Computed values

Crystal	Space group	Theory	Result
Sc4Co3Ir	Pmmm	r²SCAN	elastic constant (C44) 75.4 GPa; elastic constant (C55) 70.1 GPa; elastic constant (C66) 71.1 GPa
alpha-Fe2O(PO4)	-	r²SCAN+U	formation energy -2.08 eV per atom
MgZr2Ga	P4/mmm	r²SCAN	reflectance (450 nm) 50 %; reflectance (550 nm) 49 %; reflectance (633 nm) 51 %; reflectance (650 nm) 51 %
Ta7Mo5	Cmmm	r²SCAN	permittivity at 633 nm (ε1) -0.84; permittivity at 633 nm (ε2) 22
Sc2Co2CuZn5	P4/mbm	r²SCAN	field gradient Vzz (Sc) -4.30 ×10²¹ V/m²; field gradient's asymmetry (Sc) 0.42; quadrupole coupling size (Sc) 22.9 MHz; highest NQR line (Sc) 4.81 MHz; field gradient Vzz (Co) 2.83 ×10²¹ V/m²; field gradient's asymmetry (Co) 0.04
Sr21In8Pb7	Fm-3m	r²SCAN	net magnetic moment 0.03 μB per atom
MnCuAl2	P4/mmm	r²SCAN	permittivity at 633 nm (ε1) 2.2; permittivity at 633 nm (ε2) 18
DyIrIn	P-62m	r²SCAN	electrons per atom (filled shells, Dy 5d) 2.1; band centre from the Fermi level (filled shells, Dy 5d) -2.67 eV; electrons per atom (filled shells, Ir 5d) 8.2; band centre from the Fermi level (filled shells, Ir 5d) -2.37 eV; electrons per atom (filled shells, In 5s) 1.1; band centre from the Fermi level (filled shells, In 5s) -6.15 eV
FeF3	P6/mmm	r²SCAN+U	nearest neighbours (Fe–F) 1.93 Å
ThI2Br2	C2/m	HSE	theoretical least direct gap 3.85 eV; theoretical band gap with spin-orbit coupling 3.54 eV; theoretical least direct gap with spin-orbit coupling 3.68 eV
Rb3PuO4	P2/c	r²SCAN	volume 19.9 Å³ per atom
Hf2MoFe3	R-3m	r²SCAN	quadrupole coupling size (Mo) 1.46 MHz; highest NQR line (Mo) 0.439 MHz; field gradient Vzz (Fe) -2.98 ×10²¹ V/m²; field gradient's asymmetry (Fe) 0.19
CrTa2O5N	C2/m	r²SCAN+U	electron mass (along b) 0.79 m_e; electron mass (at 2° from c) 1.1 m_e; electron mass (at 2° from the normal to the bc plane) 5.2 m_e
Sr4PdPt3	Pmm2	r²SCAN	mean Bader charge (Sr) 1.34 e; mean Bader charge (Pd) -1.13 e; mean Bader charge (Pt) -1.41 e
Ba2Zn4InSn3	P-4m2	r²SCAN	resistivity times mean free path along worst axis 90.2 ×10⁻¹⁶ Ω m²
Cs2TeOF4	Cmcm	r²SCAN	distance to the next valence band 0.00 eV
LuNiGe	Pnma	r²SCAN	electrons per atom (filled shells, Lu 5d) 2.3; band centre from the Fermi level (filled shells, Lu 5d) -3.00 eV; electrons per atom (filled shells, Lu 4f) 14; band centre from the Fermi level (filled shells, Lu 4f) -4.70 eV; electrons per atom (filled shells, Ni 3d) 8.8; band centre from the Fermi level (filled shells, Ni 3d) -1.97 eV
La3NS3	Pnma	r²SCAN	elastic constant (C11) 62.1 GPa; elastic constant (C12) 52.6 GPa; elastic constant (C13) 25.1 GPa; elastic constant (C22) 131 GPa; elastic constant (C23) 46.8 GPa; elastic constant (C33) 93.8 GPa
CsCaCuCl4	P21/m	r²SCAN+rVV10	hole mass (along b) 1.7 m_e; hole mass (at 3° from a) 19 m_e
Pd6InSb2	P-62m	r²SCAN	interband ε2 (0.5 eV) 38; interband ε2 (0.75 eV) 50; interband ε2 (1 eV) 53; interband ε2 (1.25 eV) 49; interband ε2 (1.5 eV) 30; interband ε2 (2 eV) 18
Mn7BO12	I41/acd	r²SCAN+U	formation energy -2.10 eV per atom
Pd2TeSe2	P21/m	r²SCAN	electrons per atom (filled shells, Pd 4d) 9.1; band centre from the Fermi level (filled shells, Pd 4d) -3.19 eV; electrons per atom (filled shells, Te 5s) 1.8; band centre from the Fermi level (filled shells, Te 5s) -11.89 eV; electrons per atom (filled shells, Te 5p) 4.1; band centre from the Fermi level (filled shells, Te 5p) -3.73 eV
Na2SrCeBr8	P2/m	r²SCAN+rVV10	mean Bader charge (Na) 0.88 e; mean Bader charge (Sr) 1.60 e; mean Bader charge (Ce) 2.06 e; mean Bader charge (Br) -0.68 e
TiRhAu4	Cm	r²SCAN	states at Fermi level with spin-orbit coupling 0.61 per eV per atom